isolated Ag adatom on Pt(111) under 1.5% biaxial tensile strain by PBEsol (remark: not checked against measurements) => adatom migration barrier for hopping in the most favorable direction 0.143 eV
one Sb atom adsorbed on the (111) face of TiN terminated by NH in place of every atom of the next N plane by r²SCAN+rVV10 (remark: this method missed its lab check on barriers; it has partly or wholly broken a bond of the surface; an idealized termination) => adatom migration barrier for hopping in the most favorable direction 0.837 eV
a single Ru adatom on Ag(111) under 3% of biaxial compression by PBEsol (remark: not checked against measurements) => adatom migration barrier for hopping in the most favorable direction 0.027 eV
single Co adatom on the Cu_0.75Pd_0.25 top layer of Cu(100) by RPBE (remark: not checked against measurements; the added element's arrangement is assumed) => adatom migration barrier for hopping in the most favorable direction 0.568 eV, surface exchange barrier 0.719 eV
isolated Zn adatom on a 1T-PtSe$_2$ monolayer by r²SCAN+rVV10 (remark: this method missed its lab check on barriers) => adatom migration barrier for hopping in the most favorable direction 0.109 eV
single Ni atom adsorbed on Ta(110) at a biaxial strain of −1.5% by PBEsol (remark: not checked against measurements) => adatom migration barrier for hopping in the most favorable direction 0.481 eV
individual Mg atom on an uncovered InP(110) substrate by HSE06//r²SCAN+rVV10 (remark: the same calculation in r2SCAN+rVV10 missed its lab check on barriers; the adatom is metastable, as it's lower once it enters or rearranges the surface) => adatom migration barrier for hopping in the most favorable direction 0.779 eV, surface migration energy by the hopping mechanism, second easiest direction 1.220 eV
isolated Zr adatom on a 1T-ZrS$_2$ monolayer by HSE06//r²SCAN+rVV10 (remark: the same calculation in r2SCAN+rVV10 missed its lab check on barriers; the program warned about an electronic state; may depend on the cell and k-mesh; assumes that the spin changes freely along the path) => adatom migration barrier for hopping in the most favorable direction 1.118 eV
single Co adatom on the Fe(100) surface by r²SCAN+rVV10 (remark: this method missed its lab check on barriers) => adatom migration barrier for hopping in the most favorable direction 1.110 eV, surface exchange barrier 1.152 eV
single Ag atom adsorbed on Ni(111) at a biaxial strain of −1.5% by r²SCAN+rVV10 (remark: not checked against measurements) => adatom migration barrier for hopping in the most favorable direction 0.049 eV
isolated Au adatom on clean m-HfO$_2$(-111) by PBEsol (remark: the same calculation in r2SCAN+rVV10 missed its lab check on barriers) => adatom migration barrier for hopping in the most favorable direction 0.341 eV, surface migration energy by the hopping mechanism, second easiest direction 0.423 eV
isolated Ir adatom on Au(111) under 1.5% biaxial tensile strain by r²SCAN+rVV10 (remark: not checked against measurements; functionals disagree on its spin) => adatom migration barrier for hopping in the most favorable direction 0.120 eV, surface exchange barrier 0.579 eV
a single Ni adatom on bare anatase TiO2(101) by PBEsol (remark: the same calculation in r2SCAN+rVV10 missed its lab check on barriers; the adatom is metastable, as it's lower once it enters or rearranges the surface; it may sink or react before it hops; it lies within the top layers, so is no ordinary adatom; assumes that the spin changes freely along the path) => adatom migration barrier for hopping in the most favorable direction 1.178 eV, surface migration energy by the hopping mechanism, second easiest direction 1.652 eV
individual Hf atom on an uncovered MgO(100) substrate by r²SCAN+rVV10 (remark: this method missed its lab check on barriers; assumes that the spin changes freely along the path) => adatom migration barrier for hopping in the most favorable direction 0.845 eV
individual In atom on an uncovered ZrN(100) substrate by RPBE (remark: the same calculation in r2SCAN+rVV10 missed its lab check on barriers; the program warned about an electronic state) => adatom migration barrier for hopping in the most favorable direction 0.468 eV
a single Ag adatom on two layers of pseudomorphic Ag on Mo(110) by r²SCAN+rVV10 (remark: not checked against measurements; probably depends on the cell's size; the added element's arrangement is assumed) => adatom migration barrier for hopping in the most favorable direction 0.242 eV
individual In adatom on the Ru(0001) slab with all fcc sites occupied by H atoms by RPBE (remark: the same calculation in r2SCAN+rVV10 missed its lab check on barriers) => adatom migration barrier for hopping in the most favorable direction 0.051 eV
isolated Pt adatom on a 1T-HfSe$_2$ monolayer by HSE06//r²SCAN+rVV10 (remark: the same calculation in r2SCAN+rVV10 missed its lab check on barriers) => adatom migration barrier for hopping in the most favorable direction 0.633 eV
single Zr adatom on the Hf(0001) surface by r²SCAN+rVV10 (remark: this method missed its lab check on barriers; the slab's magnetism may be an artefact) => adatom migration barrier for hopping in the most favorable direction 0.024 eV
single Ni adatom on the V(110) surface by RPBE (remark: the same calculation in r2SCAN+rVV10 missed its lab check on barriers; the slab's magnetism may be an artefact) => adatom migration barrier for hopping in the most favorable direction 0.316 eV
Na monomer on monolayer MoSe$_2$ by rev-vdW-DF2 (remark: the same calculation in r2SCAN+rVV10 missed its lab check on barriers) => adatom migration barrier for hopping in the most favorable direction 0.062 eV
single Pt adatom on the Rh(110) surface by RPBE (remark: the same calculation in r2SCAN+rVV10 missed its lab check on barriers) => adatom migration barrier for hopping in the most favorable direction 0.699 eV, surface migration energy by the hopping mechanism, second easiest direction 1.275 eV, surface exchange barrier 0.869 eV
single Sb adatom on bare CoSi2(111), ending in a Si-Co-Si trilayer by r²SCAN+rVV10 (remark: this method missed its lab check on barriers) => adatom migration barrier for hopping in the most favorable direction 0.595 eV
one Re adatom on a diamond(111) surface whose top C atoms each carry one H by HSE06//r²SCAN+rVV10 (remark: the same calculation in r2SCAN+rVV10 missed its lab check on barriers; it may desorb before it hops; the adatom is metastable, as it's lower once it enters or rearranges the surface; it may sink or react before it hops; it has partly or wholly broken a bond of the surface; assumes that the spin changes freely along the path) => adatom migration barrier for hopping in the most favorable direction 1.177 eV